With r²SCAN, we obtain for AlSiP3 (space group Pnma) a net magnetization of 0.00 μB/atom.
Calculations on CsCdAuS2 (space group Cmme) with r2SCANh yield a calculated direct gap E_g^dir of 3.50 eV, a ρ_calc of 5.85 g cm⁻³ and a signed distance to the hull of all other phases (positive above) of -12 meV/atom.
Calculations on Sc2Hf3N4 (space group P-3m1) with r²SCAN yield a γ (most stable face and termination) of 1.60 J/m2.
Calculations on Nb36GaSi23 (space group Pmm2) with r²SCAN yield a K_0 of 202 GPa.